Q: What does LAK on r2SCAN geometries give for a Ga atom (neighbours O at 1.85, 1.88 and 1.89 Å; H at 1.64 Å; nearest metal Zn at 3.03 Å; 1.64 Å from the defect) at an O vacancy holding one H (charge +1; as H on metal; the missing O was bonded to 1 Ga and 3 Zn; nearest metals Ga at 1.8 Å, Zn at 2.1 Å, Zn at 2.4 Å, Zn at 2.5 Å and In at 3.2 Å) in amorphous multicomponent oxide with In, Ga and Zn cations in a mole ratio of 3:2:1 (remark: such values missed their lab check; a learned potential made the glass)?
A: The ⁷¹Ga quadrupolar coupling constant C_Q is -15.8 MHz and the quadrupolar asymmetry is 0.39.

Task: estimate the rev-vdW-DF2 result for HfCpCl adsorbed on Hf/N-terminated HfN(100).
Answer: shortest Hf–N bond length between adsorbate and surface 2.12 Å, shortest Hf-Hf bond length at the adsorbate/surface interface 3.12 Å, shortest C–Hf bond length between adsorbate and surface 2.71 Å, shortest Cl–Hf bond length between adsorbate and surface 2.64 Å, max. Hf-C bond length (adsorbate) 2.54 Å and longest C–C bond in the adsorbed species 1.44 Å

Task: estimate the r2SCAN on HSE06 geometries result for Ag on Zn's site next to Sn on Zn's site in wurtzite ZnO in P63mc (charge +2, spin 1/2, about C1 symmetry, nucleus: Sn with 5 O at 1.96 to 2.15 Å, part of the defect, 3.24 Å from the atom with the most spin).
Answer: N↑ − N↓ in the atom's Voronoi cell -0.001 electrons

Task: estimate the r2SCAN meta-GGA result for Hf in P6_3/mmc, no. 194 (sheared along [2-1-10] on (0001), cell otherwise free to relax).
Answer: ΔV/V_0 at shear strain γ = 19.2% -0.4 % and ΔV/V_0 at shear strain γ = 21% -0.4 %

Task: estimate the TASK on r2SCAN geometries result for GaSb (F-43m) with Si on 6.25% of the Sb sites (1.1×10²¹ cm⁻³) (periodic array of neutral dopants, at the undoped r2SCAN+rVV10 lattice, no spin-orbit coupling) (remark: not checked against measurements).
Answer: Fermi level depth below the valence band maximum (undoped host, rigid-band approximation, same hole concentration) 0.415 eV and N(E_F) of the undoped host with rigid bands at the same hole concentration 4.5e+21 per eV per cm³

Q: What does r2SCAN+rVV10 give for a Pca2_1 Hf0.5Zr0.5O2 (011) slab in vacuum (8 cation layers) (polar axis c, Hf and Zr in alternate planes, with 1 × (O added as a peroxide) on each face per 37 Å² cell, faces named by its polarization as cut) (remark: not checked against measurements; the film left that phase as it relaxed, and what it became depends on the search)?
A: The mean d(M–O_3c) at the P⁻ surface is 2.11 Å, the average partial charge (Bader) of O with cation coordination number 3 at the negative polar surface is -1.30 e, the mean bond length of peroxide O bound to 2 cations (at the polarization's negative face) is 2.21 Å and the mean Bader charge of peroxide O bound to 2 cations (at the polarization's negative face) is -0.69 e.

Task: estimate the HSE06 on r2SCAN geometries result for interstitial Ga in amorphous ZrO2 (charge: +3, configurational average over supercells) (remark: not checked against measurements; a learned potential made the glass).
Answer: activation barrier for moving 10 Å from the ground-state site 3.58 eV

Q: What does LAK on r2SCAN geometries give for an O atom (bonded to 4 Zn at 1.96 to 2.04 Å) (the lower in coupling of 2 such) in amorphous InZnO_x (In/Zn = 1/5) (pristine, quenched model 5) (remark: such values missed their lab check; a learned potential made the glass; the sign means little, as η is near 1)?
A: The ¹⁷O quadrupolar coupling constant C_Q is -2.46 MHz.

Task: estimate the r2SCAN meta-GGA result for an O atom (bonded to 1 In, 2 Ga and 1 Zn; to 1 In and 2 Ga without the defect; 2.62 Å from the defect) at interstitial H (charge -1; as H on metal; nearest metals Ga at 1.7 Å, Zn at 1.8 Å, Ga at 2.7 Å, Ga at 3.1 Å and In at 3.2 Å) in amorphous multicomponent oxide with In, Ga and Zn cations in a mole ratio of 2:3:1 (remark: not checked against measurements; a learned potential made the glass; usually not the lowest form at this charge; without the cell's charged background, about 0.2 eV higher per unit of positive charge; with the core hole its sign may differ).
Answer: initial-state O 1s binding energy relative to the average for oxygen in the defect-free film 0.13 eV and defect-induced initial-state shift in the O 1s binding energy of the same atom 0.13 eV

Task: estimate the ωB97M-V//ωB97X-D3(BJ) result for the gas-phase reaction CrO2Cl2 + (CH3)2NNH2 → CrO2(CH3N(CH3)NH)Cl + HCl.
Answer: Eckart-barrier tunneling enhancement factor at the highest saddle point at 100 °C 1, Eckart-barrier tunneling enhancement factor at the highest saddle point at 200 °C 1, Eckart-barrier tunneling enhancement factor at the highest saddle point at 300 °C 1 and Eckart-barrier tunneling enhancement factor at the highest saddle point at 400 °C 1

Q: What does r2SCAN-D4//ωB97X-D3(BJ) give for the Ir(Me-amd)(CO)2·HI reactant complex preceding gas-phase oxidative addition to give IrH(Me-amd)I(CO)2 (singlet; Me-amd: N,N'-dimethylacetamidinate) (remark: not checked against measurements)?
A: The relative enthalpy ΔH at 298 K (isolated reactants taken as zero) is -61.3 kJ mol⁻¹.

Task: estimate the harmonic transition-state theory on rev-vdW-DF2 result for the reaction Ru(CO)2* → Ru(CO)* + CO* on Ru/Si-terminated CsCl-type RuSi(110) precovered with 8.2 SiCl per nm² (0.97 nm² cell) (remark: this method missed its lab check on clean surfaces' barriers; the surface itself rearranges; the layer rearranges into a higher form than its reference, and a lower one may exist; the layer has a lower arrangement that the search missed; the barrier may be too high, as the path starts above the reactants' lowest state; the search may have missed a lower arrangement of the layer; the layer is metastable; no saddle was found on the path).
Answer: log10 of the forward rate constant in s⁻¹ at 200 °C 4.7, log10 of the forward rate constant in s⁻¹ at 300 °C 6.2 and log10 of the forward rate constant in s⁻¹ at 400 °C 7.3

Q: What does r2SCAN+rVV10 give for polar orthorhombic (Pca21) HfO2 with Eu on 12.5% of the cation sites and compensating vacancies on 3.12% of the O sites (zero pressure, single Hf28Eu4O62 SQS realization, lowest switching path found with all atoms free to move independently, 32 f.u.) (remark: not checked against measurements)?
A: The ΔE_sw (switching barrier) is 47.8 meV per formula unit.

Task: estimate the r2SCAN + T-matrix result for Ge_C in 4H-SiC in P6_3mc, no. 186 (polytype 4H, C h-site, defect charge +2, spin 2S = 2) (remark: not checked against measurements; the defect's scattering is probably a little low; a charged defect's resonance can depend on the cell's size; leaves out scattering by the defect's spin or reorientation; rough, as its electronic state depends on the k-points; the force constants are rough; sensitive to a small gap between the defect's levels).
Answer: lowest frequency of resonant phonon scattering, identified from phase shifts, sharp or broad 4.5 THz

Q: What does r2SCAN with HSE06 band edges give for I_C in C in Fd-3m, no. 227 (remark: the host's gap may be too narrow)?
A: The (+1/0) CTL above the VBM is 3.33 eV and the (+1/0) CTL below the CBM is 1.96 eV.

Q: What does HSE06 hybrid DFT give for Ge on Al's site next to Si on Al's site in α-Al2O3 in R-3c (charge +1, spin 1/2, about C1 symmetry, nucleus: Ge with 5 O at 1.87 to 2.14 Å, part of the defect and with the most spin) (remark: this charge is never the stable one; the isotropic part lacks core polarization)?
A: The a_iso(⁷³Ge) is -1574 MHz and the anisotropic ⁷³Ge hyperfine coupling constant b (A∥ = a + 2b) is -2.94 MHz.

Q: What does r2SCAN meta-GGA give for an O atom (bonded to 2 Ga and 1 Zn; 3.73 Å from the defect) at an O vacancy with one H 3.9 Å away (charge -1; as H on metal; the missing O was bonded to 1 Ga and 3 Zn; the metals nearest to the vacant site are Ga at 1.6 Å, Zn at 1.6 Å, Ga at 2.0 Å, Ga at 3.2 Å and Ga at 3.3 Å) in amorphous multicomponent oxide with In, Ga and Zn cations in a mole ratio of 1:3:2 (remark: not checked against measurements; a learned potential made the glass; it may ionize in a larger cell; metals trap two of the electrons, and in HSE06 such forms are almost never as stable as charge +1; without the cell's charged background, about 0.2 eV higher per unit of positive charge; with the core hole its sign may differ)?
A: The initial-state O 1s binding energy relative to the average for oxygen in the defect-free film is 0.21 eV and the defect-induced initial-state shift in the O 1s binding energy of the same atom is -0.15 eV.

Task: estimate the harmonic transition-state theory on rev-vdW-DF2 result for the surface reaction Co(CH2CHCH2)(CO)2_ads → Co(CO)2_ads + CH2CHCH2_ads at the Al/Co-terminated (110) surface of CoAl (remark: this method missed its lab check on barriers; a ligand is bound by another atom than usual; no saddle was found on the path).
Answer: log10 of the backward rate constant in site⁻¹ s⁻¹ at 300 °C and unit coverages 5.1

Q: What does rev-vdW-DF2//r2SCAN+rVV10 give for the etch step (*O)2SiF2 + HF(g) + NH3(g) → (*O)SiF3 + *OH + NH3(g) (HF breaking the Si-O back bond, with NH3 as the proton's relay; once the site has reacted with 1 HF) on α-cristobalite SiO2(101) with 4.9 F per nm² (1.63 nm² cell) (remark: r2SCAN+rVV10 missed its lab check on barriers; a barrierless path may exist; a higher saddle may lie on the way; the saddle covers only a later part of the step)?
A: The forward barrier from the starting geometry of the path is 0.12 eV, the ΔE‡ measured from the separated reactants is -1.06 eV and the effective barrier (largest energy rise from an earlier to a later state along the pathway, including desorption) is 0.89 eV.

Task: estimate the harmonic transition-state theory on rev-vdW-DF2 result for bond cleavage in Si3H8* giving SiH3SiHSiH3* + H* on Si-terminated C54-TiSi2(111) after preadsorption of 5.9 I atoms nm⁻² (slab cell with a surface area of 1.36 nm²) (remark: this method missed its lab check on clean surfaces' barriers; the layer has a lower arrangement that the search missed).
Answer: log10 of the reactive sticking coefficient at 300 °C, neglecting site blocking by the layer -10.8

Q: What does PBEsol on r2SCAN+rVV10 geometries give for a free-standing (110) film of 6 cation layers cut from rutile (P42/mnm) TiO2 (2×1 cell, bare, doped with 1 Ba for Ti and 1 O vacancy per 38 Å² cell, dopants in the outermost cation layer) (remark: not checked against measurements)?
A: The solution energy (taking up rock-salt BaO and giving off rutile TiO2) is -0.615 eV per Ba and the ΔE_vac(doped) − ΔE_vac(undoped) with ΔE_vac taken as dopant-side face minus far face is -1.20 eV.

Q: What does r2SCAN meta-GGA give for non-polar orthorhombic (Pbcn) HfO2 with Si on 6.25% of the cation sites and Ce on 6.25% of the cation sites (stress-free, one quasi-random Hf28Si2Ce2O64 cell) (remark: not checked against measurements)?
A: The calculated E_g (counting any defect levels) is 2.29 eV.

Task: estimate the DD-r2SCAN result for Se_N in wurtzite AlN (μ_tot(q = +1) = 0 μB, μ_tot(q = 0) = 1 μB) (remark: such values missed their lab check).
Answer: energy released on relaxing charge state +1 from the equilibrium geometry of charge state 0 to its own 1.46 eV, Huang-Rhys parameter for charge state +1, from the relaxed geometry of charge state 0 27, effective phonon frequency ħΩ for charge state +1 in the +1/0 configuration coordinate diagram 50 meV, effective phonon frequency ħΩ for charge state 0 in the +1/0 configuration coordinate diagram 53 meV and PL FWHM (0 K, hole capture, initial charge 0) 0.69 eV

Task: estimate the rev-vdW-DF2 in Quantum ESPRESSO on VASP's geometries result for a bilayer of H-WSTe (S-W-Te from the bottom) on H-WSTe (Te-W-S from the bottom) midway between AbA BcB and AbA CaC stacking (site order: bottom to top, uppercase = anion) (remark: not checked against measurements; sensitive to the choice of valence shells).
Answer: energy difference ΔE with respect to the AbA BcB stacking order 18.13 meV per unit cell